r²SCAN, intrinsic part, bands filled at 300 K run on ordered BiSb₀.₅As₀.₅ in No. 227 finished: σ_SH (r2SCAN) = 1332 ħ/e S/cm, r²SCAN intrinsic SHC for a spin current polarized along its flow direction = 0 ħ/e S/cm
r²SCAN, intrinsic part, bands filled at 300 K run on LaPt₃Se₄ in No. 223 finished: σ_SH (r2SCAN) = -37 ħ/e S/cm, r²SCAN intrinsic SHC for a spin current polarized along its flow direction = 0 ħ/e S/cm
r²SCAN, intrinsic part, bands filled at 300 K run on IrZnAs in No. 12 finished: σ_SH (r2SCAN) = 305 ħ/e S/cm, r²SCAN intrinsic SHC for a spin current polarized along its flow direction = 339 ħ/e S/cm
r²SCAN, intrinsic part, bands filled at 300 K run on Hf₃Ge₂ in No. 127 finished: σ_SH (r2SCAN) = -304 ħ/e S/cm, r²SCAN intrinsic SHC for a spin current polarized along its flow direction = 42 ħ/e S/cm
r²SCAN, intrinsic part, bands filled at 300 K run on ThBiSb in No. 139 finished: σ_SH (r2SCAN) = 114 ħ/e S/cm, r²SCAN intrinsic SHC for a spin current polarized along its flow direction = 447 ħ/e S/cm